DFT results

r2SCAN+rVV10 with HSE06 band edges run on film of Cu6Sn5(100) on SiO2(100) (I-42d) (remark: this method failed a lab check: a barrier's change between two metals on one substrate) finished: n-type SBH = 3.22 eV, p-type SBH = 4.60 eV